crystal  space group  case  method  remark  result
Pt2Ni3  No. 12  (0 0 1)-oriented surface, 4.2 Å slab  vdW-DF-cx  doubtful: it includes the strain energy of another functional's geometry  surface energy 3.0 J/m2
sudovikovite (PtSe2)  -  neutral platinum vacancy defect (v_Pt), 27-atom simulation cell, +1.5% equibiaxial strain parallel to (0001)  GFN1-xTB (tight binding)  doubtful: the average over energy may be far from the value at the Fermi level itself, and can even change the other way  density of states within about 0.4 eV of the Fermi level 0.131 states/eV per atom
monoclinic As2Se3  -  two-dimensional structure, layer number N = 1  PET-OMAD-S+D3(BJ) (machine-learned potential)  doubtful: it relaxed to a cell whose proportions differ from the given one's by over 8%  energy of formation 0.1 eV/atom
Cd2PI  No. 156  (11-20)-oriented surface, 4.3 Å slab  HSE06@PBE  -  ionization energy 6.2 eV